Calculated properties

We ran PBEsol on BaSrZr2O6 (space group Amm2) (+2% biaxial strain in the (001) plane) and found that its E(ε) − E(0) is 10.20 meV/atom and its avg. in-plane stress (+ = tension) is 5.712 GPa.